Computed values

1. Ta11Nb (Cmmm): HSE density of states N(E) averaged over approximately E_F ± 0.4 eV 1.075 states/eV per atom
2. In₂CuPd₉ (P4/mmm, No. 123), neutral palladium vacancy defect (site 4 of 4), supercell of 24 atoms: GGA-PBEsol density of states N(E) averaged over approximately E_F ± 0.4 eV 0.798 states/eV per atom